Formula & Space group & Functional & Formation energy [eV per atom] \\
\hline
ReMn$_3$As$_4$ & Pm, #6 & r²SCAN & -0.28 \\
Ba$_5$Al$_9$ & R-3m, #166 & r²SCAN & -0.28 \\
YCrB$_4$ & Pbam, #55 & revTPSS & -0.73 \\
Bi$_2$CuFeO$_6$ & P2$_1$/c, #14 & r²SCAN+U & -1.26 \\
Y$_3$Rh$_6$Ga$_5$ & Pmmn, #59 & r²SCAN & -0.90 \\
CsGaS$_3$ & P2$_1$/c, #14 & r²SCAN & -1.00 \\
AgAuS & P21/m & r²SCAN & -0.10 \\
CaAuGa & Pnma, #62 & r²SCAN & -0.77 \\